| Compound | Symmetry | Case | Functional | Remark | Result | expt. |
|---|---|---|---|---|---|---|
| Nb5InC2(0 1 1) surface | Immm | - | r2SCAN | - | surface energy σ 2.03 J m⁻² | - |
| Sr8Zr7WO24 | P-1 | (01-1) surface | r2SCAN | - | surface energy σ 1.43 J m⁻² | - |
| BiSnSe2F | P4/nmm | - | r2SCAN+rVV10 | - | density 6.99 g/cm³; energy relative to competing phases 75 meV per atom; cohesive energy Ec 3.44 eV atom⁻¹ | - |
| In7GaSb24S48 | Cm | - | HSE06+D3 | - | formation enthalpy -0.30 eV atom⁻¹ | - |
| CaBe2N2 | P-3m1 | - | TASK | - | calculated Eg,dir^TASK − Eg,fund^TASK 1.08 eV | - |
| Ba3Mg8V(PO4)8 | P-3 | - | r2SCAN0 | - | cell volume per atom 13.8 A^3/atom | - |
| Zr2ReIn | P4/mmm | - | r2SCAN | - | net magnetic moment μ 0.00 μB per atom | - |
| yttrium thiophosphate (YPS4) | I41/acd | (1 1 2) face, slab: large | the study of adsorption in HSE06+D4 (starting from r2SCAN+rVV10's structures) | - | CO adsorption energy (HSE06+D4) -0.68 eV | - |
| LaIn3I6 | P21/c | - | r2SCAN+rVV10 | - | formation enthalpy -0.97 eV atom⁻¹ | - |
| SrAg3Sb2 | P-3m1 | - | r2SCAN | - | cell volume per atom 24.7 A^3/atom | - |
| Y15Ag16RhSe32(0 1 -1) surface | P1 | - | r2SCAN | perhaps lowered by a distortion | surface energy σ 0.58 J m⁻² | - |
| molybdenum ferrite (Fe2MoO4) | Cm | - | r2SCAN | - | cell volume per atom 11.0 A^3/atom | - |
| FeGa4Al | I4/mcm | - | r2SCAN | - | formation enthalpy -0.05 eV atom⁻¹ | - |
| Ca4MgO5 | I4 | - | r2SCAN | - | net magnetic moment μ 0.00 μB per atom | - |
| In3AsTe3 | Cm | - | r2SCAN+rVV10 | - | density 5.68 g/cm³; energy relative to competing phases 9 meV per atom; cohesive energy Ec 3.04 eV atom⁻¹ | - |
| CaGaGe | P63/mmc | - | r2SCAN | - | average vacancy-set energy 0.57 eV | - |
| RbCaAs | P4/nmm | - | r2SCAN | - | ΔE for the lowest-energy site swap of two unlike atoms 2.53 eV | - |
| Ba2CrO5 | C2/m | P on Cr's site | the study of a defect (r2SCAN, against HSE06's band edges, with one trapped carrier's self-interaction removed) | - | formation energy of the defect with the Fermi level at mid-gap, under growth conditions that favour it 1.01 eV | - |
| CdIn4Sb4S | Cm | - | HSE06 | - | calculated bandgap energy 0.47 eV | - |
| NdPdSb | P63/mmc | (0001) surface | r2SCAN | - | electron work function 2.00 eV | - |
| Cu2MgSiSe3S | Cm | neutral sulfur vacancy defect | r2SCAN | - | M_tot(with vacancy) − M_tot(pristine) 0.00 μ_B | - |
| NaGdTiO4 | Pbcm | - | r2SCAN | - | modulus of rigidity 53 GPa; Young's modulus E 139 GPa | - |
| MnP-type nickel monosilicide | Pnma | - | r2SCAN | - | density 6.06 g/cm³; energy relative to competing phases -29 meV per atom; cohesive energy Ec 5.12 eV atom⁻¹; electronic density of states at the Fermi level N(EF) 0.25 per eV per atom | density 5.86 g/cm³ (B31 (MnP type)) |
| Sr2Sn(1 0 0) surface | Pnma | slab: large | the study of adsorption in HSE06+D4 (starting from r2SCAN's structures) | - | CO adsorption energy (HSE06+D4) -0.56 eV | - |
| Bi3InS6 | P21/m | - | r2SCAN+rVV10 | - | formation enthalpy -0.51 eV atom⁻¹ | - |
| HgSbAs(01-12) surface | P3m1 | - | r2SCAN+rVV10 | - | surface energy σ 0.43 J m⁻² | - |
| TbCl2F(1 0 0) surface | C2/c | - | HSE06, as a correction to r2SCAN+rVV10 | 4f levels left out | ionisation potential at the HSE06 level 8.90 eV; HSE06 electron affinity 2.61 eV | - |
| PbMn2F6 | P-31m | - | r2SCAN+U | - | cell volume per atom 15.5 A^3/atom | - |
| Cs2TiAs2O8 | Pnma | - | r2SCAN | - | formation enthalpy -2.06 eV atom⁻¹ | - |
| Ni5SiP | P63cm | - | r2SCAN | - | cell volume per atom 10.7 A^3/atom | - |
| barium bismuthate (BaBiO3) | Pm-3m | - | r2SCAN+rVV10 | - | compression modulus 127 GPa | BaBiO3 (C2/m): bulk modulus 157 GPa (high-pressure X-ray diffraction) |
| perovskite dysprosium chromite | - | - | r2SCAN+U | - | density 7.99 g/cm³; energy relative to competing phases -68 meV per atom | density 7850 kg/m³ |